First-principles data

compound, space group, system, functional, remark, result
CsYHgSe3, Cmcm, "(110) surface, 12.2 Å film", PBEsol, -, surface formation energy 0.4 J m⁻²
orthorhombic TaCo5(100) surface, "Cmmm, orthorhombic", 3.6 Å film, EAM (force field), -, surface formation energy 2.2 J m⁻²
Sc6SbSe5, C2/m, "S substituting for Se (site 1 of 3), 1 in 20", BEEF-vdW, doubtful: it includes the strain energy of another functional's geometry, ΔE_sub -0.8 eV
rhombohedral La2Pd6P, "R-3m, rhombohedral", -, HSE06, doubtful: it includes the strain energy of another functional's geometry, formation energy from the elements -1.0 eV/atom
Sr2Au3Sn4Ge, P-4m2, "neutral Sn interstitial, 30-atom cell, from the pure elements", r2SCAN, doubtful, energy of formation 2.6 eV
orthorhombic Fe6In2SnPb3, "Imm2, orthorhombic", -, PBEsol+DMFT, not the ground state, highest long-lived on-site d-electron moment in the paramagnetic (PM) phase 1.979 μB; highest instantaneous on-site magnetic moment of the d electrons 2.416 μB
rhombohedral Pt4Cu(10-11) surface, "R-3m, rhombohedral", 9.4 Å film, PBEsol, -, surface formation energy 2.2 J m⁻²
rhombohedral Mg2BeCdS4, "R3m, rhombohedral", "In_Cd (site 1 of 2), 1 in 6", r2SCAN+rVV10, -, total spin moment per cell 1 μB; max. atomic spin moment ms 0.228 μB
Y2CuGa, -, "(110) slab, about 7 Å thick, with Au for the outermost Ga", LDA, -, WF 3.6 eV
tetragonal BaAu2InSn(100) surface, "I-4m2, tetragonal", 6.9 Å film, r2SCAN, -, surface formation energy 0.7 J m⁻²
orthorhombic Mn3Al3Si2Ge, "Fmm2, orthorhombic", -, TM, doubtful: the cell isn't fully relaxed, atomic volume 12 Å^3/atom
orthorhombic gallium monoxide (GaO), "Imm2, orthorhombic", -, HSEsol, -, "computed direct gap Eg,dir 2.737 eV"
trigonal Ga3AlNP3, "P3m1, trigonal", "Zn_Ga (next to 1 N), 1 in 12", HSE06, doubtful, total spin moment per cell 0.000 μB; max. atomic spin moment ms 0.000 μB
rhombohedral Ga2Al3As2Sb3(11-20) surface, "R3m, rhombohedral", 6.3 Å film, HSE06, -, computed band gap 0.7 eV
tetragonal ZrNbSi2Bi2, "P4mm, tetragonal", -, PBEsol+DMFT, -, highest long-lived on-site d-electron moment in the paramagnetic (PM) phase 0.065 μB; highest instantaneous on-site magnetic moment of the d electrons 1.742 μB; effective mass enhancement 1.040
monoclinic HfZrTiSnS8, "P2/m, monoclinic", -, r2SCAN+D3(BJ), -, avg. distance from Sn to its 6 NNs 2.555 Å; avg. distance from Ti to its 6 NNs 2.456 Å
monoclinic Ba2MgSn2, "C2/m, monoclinic", -, PET-OMat-S (machine-learned potential), -, incompressibility 29 GPa
rhombohedral SrRh2Zn, "R-3m, rhombohedral", -, PET-MAD-S 1.6 (machine-learned potential), -, atomic volume 22 Å^3/atom
Co5PdCu2O2, I4/mmm, -, SevenNet-0 (machine-learned potential), doubtful: it relaxed to a cell whose proportions differ from the given one's by over 8%, incompressibility 559 GPa
ZrNbMn2, P4/mmm, "(110) surface, 8.7 Å film", LDA, doubtful: it includes the strain energy of another functional's geometry, surface formation energy 2.8 J m⁻²
trigonal Si35C34O, "P3, trigonal", -, HSE06, -, computed maximum bandgap in the neighbourhood of the Fermi energy 2.126 eV
FePd2Au, P4/mmm, -, r2SCAN, -, electronic DOS in a window of about ±0.4 eV centered on the Fermi energy 0.602 states/eV per atom; DOS spin polarization near EF -57.70 %; max. atomic spin moment ms 3.307 μB
monoclinic Mg2La3In4, "C2/m, monoclinic", -, optPBE-vdW, -, electronic DOS in a window of about ±0.4 eV centered on the Fermi energy 0.686 states/eV per atom
Sc2Ir3Sn2, R3m, "neutral Ir vacancy (site 3 of 3), 28-atom cell", HSE12s, -, electronic DOS in a window of about ±0.4 eV centered on the Fermi energy 0.287 states/eV per atom
tetragonal Rh4Cu5, "I4/mmm, tetragonal", "Al_Cu (next to 4 Cu and 8 Rh), 1 in 15", r2SCAN, -, lattice parameter a 7.911 Å; lattice parameter c 3.651 Å; average distance from the impurity site to the 12 nearest atoms 2.626 Å; volumetric strain based on volume per atom 0.571 %
K4MgCdSn2, P-6m2, -, HSE06, -, computed band gap 0.0 eV
rhombohedral Na3MoO3F3, "R3, rhombohedral", -, PBEsol, -, GH 24.19 GPa; Young's modulus (Voigt–Reuss–Hill average) 61.87 GPa; elastic stiffness constant C11 86.76 GPa; elastic stiffness constant C12 36.15 GPa; elastic stiffness constant C13 29.00 GPa; elastic stiffness constant C33 64.40 GPa
monoclinic LaBi3In4O12, "Pm, monoclinic", -, SevenNet-0 (machine-learned potential), -, formation energy from the elements -1.7 eV/atom
astatine (At), -, "Se_At in a sheet, 1 in 32", LDA, -, valence band maximum below the vacuum level 6.1 eV
cubic Cu6BiPS8, "F-43m, cubic", -, HSE06, -, computed band gap 0.0 eV
tetragonal Ba4Mg5Y(110) surface, "P4/mmm, tetragonal", 5.8 Å film, HSE06, -, electronic DOS in a window of about ±0.2 eV centered on the Fermi energy 0.957 states/eV per atom
tetragonal Rh4InSn6, "I-42m, tetragonal", -, MS1, -, computed band gap 0.0 eV